## Sr4SnSi2GeO12 [P1, #1]
rigid-ion Morse (force field) results
modulus of rigidity (Hill average): 17.59 GPa
aggregate Young's modulus Y (VRH): 46.74 GPa
highest Γ-point phonon frequency of the simulation cell: 945.9 cm⁻¹
Poisson's ratio (Hill): 0.328
longitudinal wave speed c_L in a polycrystal: 4.016 km s⁻¹
shear sound speed (polycrystalline): 2.030 km s⁻¹

## AuIn4AlSe8 [P-42m, #111]
r²SCAN results
density ρ: 5.536 g/cm3
average nearest-neighbor distance: 2.518 Å
unit cell dimension a: 5.840 Å
unit-cell parameter c: 11.56 Å
mean bond length between the Au site and its 4 nearest neighbours: 2.617 Å

## BeHg2Zn2Se5 [I-4m2, #119], +1.2% strain applied along the [100] axis
HSE06 results
calculated direct band gap: 1.316 eV
elastic strain energy: 0.729 meV/atom
uniaxial stress σ (positive in tension): 0.805 GPa

## CdSnAsSb [R3m, #160], +4.5% strain applied along the [0001] axis
r²SCAN results
unit cell dimension a: 4.448 Å
unit-cell parameter c: 22.89 Å
density ρ: 5.435 g/cm3
average nearest-neighbor distance: 2.678 Å
minimum distance from As to its nearest neighbors: 2.601 Å
longest center-to-vertex distance in the As coordination polyhedron: 2.623 Å